DFT results

According to r2SCAN+rVV10, a neutral Sb-on-Al antisite in InAlSb2 (R3m) (28-atom cell, from the pure elements) (remark: doubtful: it includes the strain energy of another functional's geometry) has a formation energy E_f of 1.6 eV.
At the r2SCAN meta-GGA level, an In-on-Ca substitution in ordered Ba0.5Ca0.5WO4 (#82) (1 out of 4) shows a total spin moment ms of the cell of 1 μB and a maximum atom-resolved spin moment of 0.308 μB.
According to SevenNet-0 (machine-learned potential), the (010) surface of Pb3SSe2 (Immm) (12.1 Å film) has a surface energy of 0.1 J m-2.
At the RPBE level, Nb2Cr2CN (#99) shows a computed energy band gap of 0.0 eV.
According to DFT (PBE), PNbO4 (Pna21) (remark: doubtful: it includes the strain energy of another functional's geometry) has a formation enthalpy of -2.1 eV atom⁻¹.
According to vdW-DF, a two-dimensional (2D) nanosheet of ordered Hf0.5Zr0.5S2 (#11) (2L) has an E_vac − E_CBM of 5.3 eV.
According to DFT (PBE), a (311) slab of Ge-I (8.7-Å-thick slab passivated with hydrogen) has a computed energy band gap of 1.1 eV.
At the PBE+D3(BJ) level, a two-dimensional (2D) nanosheet of beta-InSe (1-layer-thick film) shows a formation enthalpy of -0.4 eV atom⁻¹.
According to r2SCAN meta-GGA, a C-on-N substitution (next to 1 Nb and 1 Ta) in ordered Ta0.75Nb0.25NO (#8) (12.5% C doping) has an a-axis length of 13.17 angstrom, a b lattice parameter of 3.865 angstrom, a cell length c of 6.764 angstrom, a ⟨dNN⟩ (dopant site, 2-fold coordination) of 1.997 angstrom and a volumetric strain based on volume per atom of 0.964 %.
According to PBE0@PBE, a (001) slab of monoclinic ZrO2 (#14) (d_slab = 10.4 Å) has an E_vac − E_CBM of 2.4 eV. When ZrO2 (phase not stated) is measured, the electron affinity is 2.07 eV.
According to PW91, a (010) slab of monoclinic Bi2Pd (d_slab = 6.5 Å) has a D(E) averaged from about 0.2 eV below to about 0.2 eV above EF of 0.516 states/eV per atom.
At the DFT (PBE) level, a (001) slab of Cd (thickness ≈ 11 Å, Mn substituted for the outermost Cd) shows a vacuum work function of 3.7 eV.
At the HSE06@PBE level, a two-dimensional (2D) nanosheet of 2H-MoTe2 (1-layer-thick film) shows an ionization potential of 5.0 eV. When MoTe2 (P63/mmc) is measured, the ionisation energy is 4.9 eV ((0001) face, photoemission).
According to DFT (PBEsol), a neutral vacant Si site in ordered Ge0.5Si0.5O2 (#14) (supercell of 36 atoms) has a mean radial displacement of the defect's first coordination shell (positive outward) of 0.105 angstrom and a greatest distance moved by any host atom of 0.160 angstrom.
At the DFT (PBEsol) level, Rh2CoCu3Ni2 intermetallic (#42) (remark: doubtful: it includes the strain energy of another functional's geometry) shows a ΔE_mix vs. Pmm2 RhCo2Ni and Pmm2 RhCu2Ni of 41.66 meV atom⁻¹.
According to HSE06@PBE, a two-dimensional (2D) nanosheet of ordered Sn0.75Ge0.25Se2 (#10) (1-layer-thick film) has an E_vac − E_CBM of 5.2 eV.